Simulation summary

rev-vdW-DF2 predicts that the band of the Ge-Si stretch of SiH3 bonded to Ge (one mode per cell) at the reacting site after the step SiH4(g) → SiH3* + H* (at the two atoms of one dimer (bare Ge and bare Ge)) on otherwise H-passivated Si(001)-(2×1) surface (2.4 nm² cell) (remark: the product may have lower forms) has a harmonic frequency ω of 337 cm⁻¹.
r2SCAN gives a Ga atom (bonded to 4 O; 3.33 Å from the defect) at interstitial H (charge +1; as a hydroxyl; nearest metals Zn at 2.5 Å, In at 2.8 Å, In at 2.8 Å, Ga at 3.0 Å and In at 3.1 Å) in amorphous InGaZnO₄ generated with a cooling rate of 270 K/ps (remark: not checked against measurements; a learned potential made the glass; without the cell's charged background, about 0.2 eV higher per unit of positive charge; with the core hole its sign may differ) an initial-state gallium 1s core-electron binding energy minus its mean value in the film without defects of 0.12 eV and an initial-state ΔBE(Ga 1s) vs. the same atom without the defect of 0.13 eV.
r2SCAN+rVV10 predicts that a Cl atom (in Cl2Si; bonded to Si) of reacted SiH2Cl2 (split into Cl2Si (on Rh) and 2 × H (on Rh)) on bare Rh(111) (coverage 1.01 per nm²) (remark: other products may be lower) has a Cl-Si bond distance of 2.05 Å and a height relative to the topmost heavy atom of the surface before adsorption of 3.6 Å.
r2SCAN+rVV10 gives a full inhibitor layer of chlorotrimethylsilane (bound by SiMe3Cl + H* → SiC3H9* + HCl) on methylated amorphous SiO2 (a model of SiOCH), with 2.8 Si-CH3 and 1.4 OH per nm² (1.45 nm² cell, 0.7 molecules per nm²) (remark: another form might fill its gaps; one patch of a glass that a learned potential made; the slab may have a lower form; this layer may not form) an A_vdW/A_surface, with A_vdW the area covered by the molecules' van der Waals spheres of 0.22, a maximum pinhole diameter of 10.0 Å and a mean molecular height above the surface, measured to the topmost atom of 3.5 Å.
RPBE//rev-vdW-DF2 predicts that Mo(NH)Br₃ on Mo/N-terminated β-Mo₂N(001) (remark: the same calculation in rev-vdW-DF2 missed its lab check; the program warned about an electronic state) has a formation energy taking Mo(s), HBr(g), NH₃(g) and H₂(g) as the reference states of -3.82 eV.
LAK on r2SCAN geometries gives an O atom (bonded to 1 Ga and 2 Zn at 1.80 to 1.89 Å) in amorphous 1:3:6 indium-gallium-zinc oxide (defect-free, quenched sample 2) (remark: such values missed their lab check; a learned potential made the glass) a ¹⁷O C_Q of 2.79 MHz.
r2SCAN ΔSCF on r2SCAN+rVV10 geometries gives a Ga atom (in CH3Ga; bonded to C, and to 2 Ni and 2 Si of the surface) of reacted GaMe3 (split into CH3Ga (on Ni and Si) and 2 × CH3 (on Si)) on bare NiSi(010), in the setting Pnma, whose b is the shortest axis (coverage 0.89 per nm²) (remark: not checked against measurements; the thin slab distorts; the surface is metastable, as it has a lower form; other products may be lower) a core-level Ga 2p3/2 binding-energy shift (relative to Ga bonded to 3 C in gaseous GaMe3, after adding the adsorbate-free surface's work function) of -2.27 eV, an initial-state part of the Ga 2p3/2 shift (relative to Ga bonded to 3 C in gaseous GaMe3, after adding the adsorbate-free surface's work function) of 1.09 eV and a final-state (screening) part of the Ga 2p3/2 shift (relative to Ga bonded to 3 C in gaseous GaMe3, after adding the adsorbate-free surface's work function) of -3.36 eV.
r2SCAN gives an O vacancy near the interface of amorphous HfO2 on amorphous InGaZnO4 (0.0 Å into the amorphous HfO2 from interface 1, at a site bonded to 2 Hf + 1 In + 1 Zn) (remark: one site in one model; one charge is only metastable; includes a wider rearrangement of the stack; not converged with the cell's size; a lower structure may be missing; the same calculation in HSE06 missed its lab check) a trap energy ET − EV for the +2/+1 transition, with respect to the a-InGaZnO₄ valence band of 4.11 eV and a trap energy ET − EV for the +2/0 transition, with respect to the a-InGaZnO₄ valence band of 2.54 eV.
optB86b-vdW on r2SCAN geometries gives substitutional Co on the Ti site (Co_Ti) in cubic titanium nitride (TiN) (#225) (remark: not checked against measurements) a solution energy of Co relative to bulk Co and bulk Ti of 4.27 eV.
optB88-vdW//rev-vdW-DF2 predicts that AlHI₂* → AlI₂* + H* on the Al-terminated Al₃Ti(110) surface (remark: this method puts whole depositions too far uphill) has a ΔrE for separately adsorbed species of 0.05 eV.
r2SCAN predicts that Nᵢ migration in cubic Ir (#225) (remark: this method missed its lab check on diffusivities) has a migration energy for three-dimensional diffusion excluding zero-point energy of 2.27 eV and a migration energy for three-dimensional diffusion including zero-point energy of 2.23 eV.
rev-vdW-DF2 gives InCl₃ adsorbate on a clean TiSi₂(001) substrate (C54 phase) (coverage 0.64 per nm², reacted: split into In (on Si) and 3 × Cl (on Ti), 3 In-Cl bonds opened) (remark: not checked against measurements; the thin slab distorts; counts from the monomer, though the vapour can be largely dimers; the surface is metastable, as it has a lower form; other products may be lower) an E_ads for reactive adsorption from the gas phase (negative if exothermic) of -5.19 eV.